We ran DD-PBE0 on the Cl_O defect in a-In-Ga-O (In/Ga = 1/1) (mean over sites, E_F = E_CBM, vs. ½Cl2 and ½O2) (remark: a learned potential made the glass; not checked against measurements; some of its traps are shallow in r2SCAN, and may ionise in a larger cell) and found that its energy of formation for charge state -1 is 3.28 eV. We ran r2SCAN+rVV10//rev-vdW-DF2 on CHCHCHCH adsorbed on TiN(100) exposing both N and Ti atoms (remark: the same calculation in rev-vdW-DF2 missed its lab check) and found that its ΔE_f [CH4(g)/H2(g) reference] is 6.02 eV. When Mo((CH3)3CN)2(CH3NCH2)(N(CH3)2) adsorbed on Mo(110) precovered with 14.3 Si per nm² (simulation cell of 1.75 nm² in the surface plane) is calculated with optB88-vdW//rev-vdW-DF2 (remark: the same calculation in rev-vdW-DF2 missed its lab check on clean surfaces; the surface itself rearranges; an adsorbed state may be short-lived), the E_form using solid Mo and CH4, NH3 and H2 gases as references is 8.00 eV and the coverage-induced change in adsorption energy from the clean surface (positive if weaker) is 2.75 eV. We ran HSE on fluorine incorporated in place of oxygen in the amorphous Ga2O3 network (on a threefold O site with Ga neighbors at 1.83, 1.93 and 1.95 Å in the pristine host, Fermi energy at the conduction band edge, with respect to ½F2 and ½O2) (remark: a learned potential made the glass; not checked against measurements; one site in one model) and found that its energy of formation for charge state +1 is 0.26 eV and its energy of formation for charge state -1 is 0.95 eV. We ran r2SCAN+rVV10//rev-vdW-DF2 on Ti(N(CH3)2)2Cl adsorbed on Al-terminated Al3Ti(110) (remark: the same calculation in rev-vdW-DF2 missed its lab check) and found that its formation energy w.r.t. Ti(s) + CH4(g) + NH3(g) + HCl(g) + H2(g) is -0.36 eV. We ran HSE on vacant O site near the junction of Si2N2O with the (001) surface of Si (2.3 Å into the a-Si2N2O layer from interface 2, bonded to 2 Si, E_F at E_V(Si), reference: O2 molecules) (remark: one site in one model; includes a wider rearrangement of the stack; not checked against measurements) and found that its formation energy for a defect charge of +2 is 6.24 eV and its formation energy for a defect charge of +1 is 6.24 eV. We ran HSE on oxygen interstitial (O_i) in amorphous InGaZnO4 (mean over 3 sites with 2 In + 1 Ga around the defect's anion, Fermi level at the conduction band minimum, against ½O2) (remark: a learned potential made the glass; not checked against measurements, and a related check on crystals missed) and found that its energy of formation for charge state -2 is -1.16 eV. When CH3NC(CH3)(O)NCH3 adsorbed on the Ni(111) surface is calculated with optB88-vdW//rev-vdW-DF2 (remark: the same calculation in rev-vdW-DF2 missed its lab check), the formation energy w.r.t. CH4(g) + NH3(g) + H2O(g) + H2(g) is 4.26 eV. We ran rev-vdW-DF2 on NHCH2CH2N adsorbed on Al/Ni-terminated NiAl(110) (remark: this method missed its lab check) and found that its formation energy taking NH3(g), CH4(g) and H2(g) as reference states is 1.58 eV. When cyclo[CH2CH2CH2CHCH2CH2CHCH]* on Ir(111) is calculated with RPBE//rev-vdW-DF2 (remark: the same calculation in rev-vdW-DF2 missed its lab check), the ΔE_f [CH4(g)/H2(g) reference] is 8.97 eV. We ran HSE on near-interface In_Al in an a-Al2O3/a-InGaZnO4 stack (5.1 Å into the amorphous Al2O3 from interface 1, at a site bonded to 5 O, Fermi level at the VBM of amorphous InGaZnO4, against tetragonal In and fcc Al) (remark: one site in one model; a hybrid's energy for a metal is a doubtful reference; not checked against measurements) and found that its formation energy for a defect charge of 0 is 4.92 eV. We ran rev-vdW-DF2 on RuHCl(CO)3 adspecies on the Al termination of RuAl(100) (remark: this method missed its lab check; some starts fell apart, so it may be short-lived) and found that its formation energy w.r.t. Ru(s) + CH4(g) + H2O(g) + HCl(g) + H2(g) is 2.63 eV. When F interstitial in amorphous In-Ga-Zn-O (In:Ga:Zn = 1:2:1) (site of a threefold-coordinated fluoride anion at charge -1, F bound to Ga at 2.10 Å and In at 2.23 and 2.26 Å, E_F at the bottom of the conduction band, with respect to ½F2) is calculated with r²SCAN (remark: a learned potential made the glass; not checked against measurements; one site in one model), the energy of formation for charge state -1 is -3.10 eV. We ran HISS on F interstitial in amorphous In-Zn-O (In:Zn = 1:2) (fluoride site in the -1 state, F–cation distances 2.21 Å (In), 2.26 Å (In), 2.28 Å (Zn), E_F at the CB edge, w.r.t. ½F2) (remark: a learned potential made the glass; not checked against measurements; one site in one model) and found that its energy of formation for charge state -1 is -3.50 eV. We ran r2SCAN+rVV10//rev-vdW-DF2 on the cyclo-C(CH2CH3)(SiI)CHCHCHCH adsorption structure on NiSi(111) with Ni/Si surface termination (remark: the same calculation in rev-vdW-DF2 missed its lab check) and found that its formation energy w.r.t. CH4(g) + SiH4(g) + HI(g) + H2(g) is 4.82 eV. We ran RPBE//rev-vdW-DF2 on CH2CH2CHC adsorbed on Ru(0001) (remark: the same calculation in rev-vdW-DF2 missed its lab check) and found that its ΔE_f [CH4(g)/H2(g) reference] is 4.32 eV. When V_O near the interfaces of SiO2 on polar-terminated GaN (N-face (000-1) GaN/a-SiO2 interface 2, site 1.4 Å into the SiO2, bonded to 2 Si, E_F = E_VBM of GaN, μ from O2 molecules) is calculated with HSE (remark: one site in one model; includes a wider rearrangement of the stack; not converged with the cell's size; not checked against measurements), the formation energy for a defect charge of +2 is -0.17 eV. When interstitial O in amorphous In-Ga-Zn oxide (In:Ga:Zn = 4:1:1) (at a site where it rests at charge 0 as a peroxide ion, with O bonded to Zn at 2.08 Å, In at 2.16 Å, and O bonded to In at 2.18 Å, In at 2.31 Å, Zn at 2.36 Å, Fermi level at the conduction band minimum, against ½O2) is calculated with HSE (remark: a learned potential made the glass; not checked against measurements, and a related check on crystals missed; one site in one model), the energy of formation for charge state 0 is 0.64 eV and the energy of formation for charge state -2 is -0.31 eV. We ran rev-vdW-DF2 on Ni(cyclo[CCHCHCHCH])(CH2CHCH2) adsorbed on Si-terminated NiSi2(111) (remark: this method missed its lab check) and found that its E_f [reference phases: Ni(s), CH4(g), H2(g)] is 7.74 eV. When F interstitial in amorphous In-Zn-O (In:Zn = 5:1) (fluoride site in the -1 state, F bound to 2 In (2.16, 2.20 Å), E_F at the CB edge, ref. ½F2) is calculated with HSE (remark: a learned potential made the glass; not checked against measurements; one site in one model), the energy of formation for charge state -1 is -2.92 eV. We ran DD-PBE0 on N on O's site in amorphous In-Ga-Zn oxide (In:Ga:Zn = 1:3:2) (at an O site originally bonded to Ga at 1.84 Å, Ga at 1.85 Å, Zn at 1.99 Å, Fermi level at the conduction band minimum, against ½N2 and ½O2) (remark: a learned potential made the glass; not checked against measurements, and a related check on crystals missed; one site in one model) and found that its energy of formation for charge state +1 is 6.23 eV and its energy of formation for charge state -1 is 3.18 eV. We ran HISS on the molecular O2 interstitial defect in amorphous GaZnO (Ga/Zn = 5/1) (void-adjacent site where it sits as triplet O2 in charge state 0, neither O bonded to a metal, E_F at the CBM, relative to O2 gas) (remark: a learned potential made the glass; not checked against measurements, and a related check on crystals missed; without dispersion; one site in one model) and found that its energy of formation for charge state 0 is 1.00 eV, its energy of formation for charge state -1 is -0.45 eV and its energy of formation for charge state -2 is -1.67 eV. When CH2OH adsorbed on the Cu(111) surface is calculated with rev-vdW-DF2 (remark: this method missed its lab check), the formation energy taking CH4(g), H2O(g) and H2(g) as reference states is 1.86 eV. When CH3N adsorbed on Si-terminated tetragonal WSi2(112) is calculated with rev-vdW-DF2 (remark: this method missed its lab check), the formation energy taking CH4(g), NH3(g) and H2(g) as reference states is 0.22 eV. We ran optB88-vdW//rev-vdW-DF2 on atomic N adsorbed on Si-terminated MnP-type RhSi(011) (axes b < a < c) (remark: the same calculation in rev-vdW-DF2 missed its lab check) and found that its ΔE_f [NH3(g)/H2(g) reference] is 1.43 eV. We ran RPBE//rev-vdW-DF2 on Ti(cyclo[CCHCHCHCH])(N(CH3)2)3 adsorbed on Si-terminated C54-TiSi2(111) (remark: the same calculation in rev-vdW-DF2 missed its lab check; the surface itself rearranges) and found that its E_form using solid Ti and CH4, NH3 and H2 gases as references is 12.84 eV. When CCN adsorbed on an aluminum-terminated γ-TiAl(110) slab is calculated with RPBE//rev-vdW-DF2 (remark: the same calculation in rev-vdW-DF2 missed its lab check), the formation energy taking CH4(g), NH3(g) and H2(g) as reference states is 3.56 eV. When SiF2CH3 adsorbed on CsCl-type RuSi(110) with Ru/Si termination is calculated with optB88-vdW//rev-vdW-DF2 (remark: the same calculation in rev-vdW-DF2 missed its lab check), the formation energy w.r.t. CH4(g) + SiH4(g) + HF(g) + H2(g) is -3.46 eV. When PF2 adsorbed on RhAl(110) exposing both Al and Rh atoms is calculated with optB88-vdW//rev-vdW-DF2 (remark: the same calculation in rev-vdW-DF2 missed its lab check), the formation energy taking HF(g), PH3(g) and H2(g) as reference states is -2.51 eV. When amorphous Ni50Zr50 with an Ni vacancy (averaged over sites) is calculated with RPBE on r2SCAN geometries (remark: not checked against measurements; a learned potential made the glass; only 2 sites gave a value; sites were chosen for an easy hop of the host's atom), the ΔE_f relative to bulk nickel is 1.46 eV. We ran DD-PBE0 on the F_O defect in a-In-Zn-O (In/Zn = 1/1) (E_F at CBM, vs. ½F2 and ½O2, original O-site coordination: 1 Zn (1.96 Å) + 2 In (2.02, 2.14 Å)) (remark: a learned potential made the glass; not checked against measurements; one site in one model) and found that its energy of formation for charge state +1 is -1.16 eV and its energy of formation for charge state -1 is 0.20 eV. We ran DD-PBE0 on an interstitial O2 molecule in amorphous In-Zn oxide (In:Zn = 1:5) (at a site beside a void where it rests at charge -1 as a superoxide ion, with O bonded to Zn at 2.11 Å, Zn at 2.12 Å, and O bonded to Zn at 2.22 Å, Fermi level at the conduction band minimum, against O2 gas) (remark: a learned potential made the glass; not checked against measurements, and a related check on crystals missed; without dispersion; one site in one model) and found that its energy of formation for charge state -1 is 0.92 eV and its energy of formation for charge state -2 is 0.41 eV.